DFT results

Calculations on an antimony dopant on a silicon site (site 4 of 4) in ordered Zr0.5Ti0.5Si2 (Amm2) (substituted fraction x = 1/20) with r²SCAN yield a ΔE_sub of 1.14 eV.
With r²SCAN, we obtain for a boron dopant on a silicon site in ordered Si0.25Ge0.75O2 (C2) (substituted fraction x = 1/4) (remark: doubtful: it includes the strain energy of another functional's geometry) a ΔE_sub of 4.41 eV.
With rev-vdW-DF2, we obtain for an indium dopant on a tin site (8-fold site) in Sn2Ge2SeTe3 (Pm) (substituted fraction x = 1/8) a ΔE_sub of 0.33 eV.
Calculations on a gold dopant on a beryllium site in BeBr2 (beryllium dibromide) (P3121) (substituted fraction x = 1/9) with MACE-MPA-0+D3(BJ) (machine-learned potential) yield a ΔE_sub of 2.97 eV.
Calculations on a niobium dopant on a tantalum site in TaMo (Cmmm) (substituted fraction x = 1/16) with r²SCAN (remark: doubtful: it includes the strain energy of another functional's geometry) yield a ΔE_sub of 0.04 eV.
With SevenNet-l3i5 (machine-learned potential), we obtain for P substituting for Se in rock-salt YSe (Fm-3m) (1 in 16) a ΔE_sub of -0.30 eV.
With PET-OMat-S+D3(BJ) (machine-learned potential), we obtain for Nb substituting for Ti (site 2 of 2) in HfZrTi2O8 (P2) (1 in 4) a ΔE_sub of 1.98 eV.
Calculations on Se substituting for P in Al2NP (P3m1) (1 in 9) with MACE-MPA-0 (machine-learned potential) yield a ΔE_sub of -0.07 eV.
Calculations on a gallium dopant on a titanium site in rutile (titanium(IV) oxide) (substituted fraction x = 1/8) with PBE (remark: doubtful: it includes the strain energy of another functional's geometry) yield a ΔE_sub of 5.55 eV.
With SCAN, we obtain for Si substituting for Zr in monoclinic ZrO2 (P21/c) (1 in 8) (remark: doubtful: it includes the strain energy of another functional's geometry) a ΔE_sub of 4.35 eV.
With SevenNet-0 (machine-learned potential), we obtain for a cerium dopant on a lanthanum site in LaMnSi2 (Cmcm) ((010)-oriented, in-plane biaxial strain of -1%, 1 of 8 sites doped) a ΔE_sub of -0.09 eV.
With r²SCAN, we obtain for a copper dopant on a silicon site (next to 4 Ni and 5 Pd) in PdNiSi (Cm) (substituted fraction x = 1/9) (remark: doubtful: it includes the strain energy of another functional's geometry) a ΔE_sub of 2.31 eV.
Calculations on a zirconium dopant on a hafnium site in HfOs (R-3m) ((111)-oriented, in-plane biaxial strain of +2%, 1 of 16 sites doped) with AM05 (remark: doubtful: it includes the strain energy of another functional's geometry) yield a ΔE_sub of 0.24 eV.
With PBE, we obtain for Se substituting for S (site 3 of 4) in WMo3S8 (Pmm2) (1 in 16) (remark: doubtful: it includes the strain energy of another functional's geometry) a ΔE_sub of 0.41 eV.
Calculations on a zirconium dopant on a tantalum site in TaP (tantalum monophosphide) (P-6m2) ((0001)-oriented, in-plane biaxial strain of -1.2%, 1 of 18 sites doped) with WC (remark: doubtful: it includes the strain energy of another functional's geometry) yield a ΔE_sub of -0.21 eV.
Calculations on a nitrogen dopant on a carbon site (site 4 of 5) in GeC (germanium carbide) (P3m1) (substituted fraction x = 1/20) with r2SCAN+D3(BJ)-ATM (remark: doubtful) yield a ΔE_sub of 0.54 eV.
With r²SCAN, we obtain for a magnesium dopant on a titanium site (site 2 of 3) in ordered Zr0.25Ti0.75Si (Pm) (substituted fraction x = 1/12) a ΔE_sub of 2.37 eV.
Calculations on As substituting for O in LaOH (P4/nmm) (1 in 8) with PBE yield a ΔE_sub of 6.80 eV.
Calculations on a mercury dopant on a gallium site in ordered Ga0.5Al0.5P (P-4m2) (substituted fraction x = 1/8) with PBEsol (remark: doubtful) yield a ΔE_sub of 1.87 eV.
Calculations on a nickel dopant on a cobalt site in ordered Ta0.5Nb0.5Co2 (F-43m) (substituted fraction x = 1/16) with SevenNet-l3i5 (machine-learned potential) yield a ΔE_sub of -0.07 eV.
With r2SCAN+rVV10, we obtain for a cadmium dopant on an aluminum site in ordered In0.75Al0.25P (P-42m) ((001)-oriented, in-plane biaxial strain of -2.4%, 1 of 4 sites doped) (remark: doubtful) a ΔE_sub of 1.95 eV.
With PET-OMat-S (machine-learned potential), we obtain for Al substituting for Mg (10-fold site) in Mg4GaBi (R-3m) (1 in 16) a ΔE_sub of 0.47 eV.
With RPBE, we obtain for an antimony dopant on a tin site (site 2 of 2) in MgZnSn2O6 (R3) (substituted fraction x = 1/8) (remark: doubtful: it includes the strain energy of another functional's geometry) a ΔE_sub of 1.68 eV.
With PBE, we obtain for an antimony dopant on a tin site (next to 6 Se) in ordered SnS0.5Se1.5 (P3m1) (substituted fraction x = 1/8) (remark: doubtful: it includes the strain energy of another functional's geometry) a ΔE_sub of 0.64 eV.